Calculated properties

According to HSE06 hybrid DFT, HgCoF$_2$ (#166) has a size of the largest magnetic moment inside any cobalt atomic sphere of 2.66 μB.
At the HSE06 hybrid DFT level, CeFeF6 (Fm-3m) shows a size of the largest magnetic moment inside any iron atomic sphere of 4.15 μB and a size of the largest magnetic moment inside any cerium atomic sphere of 0.95 μB.
According to HSE06 hybrid DFT, Pa2IBr8 (C2/m) has a size of the largest magnetic moment inside any protactinium atomic sphere of 0.46 μB.
At the HSE06 hybrid DFT level, KNa$_2$NiO$_2$ (#139) shows a size of the largest magnetic moment inside any nickel atomic sphere of 0.89 μB.